{"formula": "Co₃TeI₇", "sg": "P1", "xc": "r2SCAN+U+rVV10", "nearest neighbours (Co–I) [Å]": 2.62, "nearest neighbours (Co–Te) [Å]": 2.67, "nearest neighbours (Te–I) [Å]": 2.73}